First-principles data

Formula  System  Theory  Remark  Soft-mode fraction of the ionic dielectric tensor component ε_ion,bb  Soft-mode share of the c-axis lattice permittivity
perovskite-type BaTiO₃ in which yttrium replaces 1 of the titanium atoms and fluorine replaces 1 of the oxygen atoms in 8 formula units  zero-stress geometry in P1, lowest-energy atomic arrangement found, axes chosen so that a_pc ≤ b_pc ≤ c_pc  LDA  the same calculation in r2SCAN+rVV10 missed its lab check; the cell is polar, so this may be a frozen ferroelectric's response  0.24  0.16